Simulation summary

Q: What does PBEsol on HSE06 geometries give for a titanium substitutional on hafnium neighboring a carbon substitutional on oxygen in m-HfO2 (charge +1, spin 1/2, on the O site with 3 Hf at a mean 2.08 Å, about C1 symmetry, nucleus: Hf with 7 O at 2.02 to 2.34 Å, 3.12 Å from the atom with the most spin) (remark: hardly checked against measurements for such a metal; this charge is never the stable one; the isotropic part lacks core polarization)?
A: The isotropic hyperfine coupling constant of ¹⁷⁷Hf is 19.9 MHz and the ¹⁷⁷Hf dipolar HFC A_dip (A∥ = A_iso + 2A_dip) is 2.43 MHz.